Calculated properties

With r²SCAN, we obtain for the (011) face of Li11InMo6O24 (P1) a surface energy per unit area of 0.42 J m⁻².
With r2SCAN+rVV10, we obtain for the (23-50) face of actinium tribromide (P6_3/m) a surface energy per unit area of 0.28 J m⁻².
Calculations on Y3Cu6Sn5 (Immm) with r²SCAN yield a ρ_calc of 7.64 g/cm³, a signed distance to the hull of all other phases (positive above) of 20 meV/atom, a cohesive energy of 4.13 eV/atom and an electronic density of states at the Fermi level N(E_F) of 0.26 per eV per atom.
With optB88-vdW, we obtain for Cs2Ta2W9S22 (Amm2) a ρ_calc of 5.61 g/cm³ and a signed distance to the hull of all other phases (positive above) of -7 meV/atom.
Calculations on Cs2CaHgF6 (R3) with HSE06 yield a theoretical smallest direct gap of 5.30 eV and a bandgap calculated with spin–orbit coupling (SOC) of 5.12 eV.
Calculations on LaTa7O19 (P-6c2) with r²SCAN yield a V/N of 12.5 Å³ per atom.
Calculations on the (100) face of Na2CuAs (Cmcm) with the study of adsorption in HSE06+D4 (starting from r2SCAN's structures) yield a HSE06-D4 adsorption energy of CO of -0.23 eV.
Calculations on TlTaO4 (P2/c) with HSE06 yield a theoretical smallest direct gap of 3.89 eV and a bandgap calculated with spin–orbit coupling (SOC) of 3.66 eV.